Task: estimate the PET-OMat-S (machine-learned potential) result for Rh₂CoSn (space group I4/mmm, #139).
Answer: formation energy -0.18 eV/atom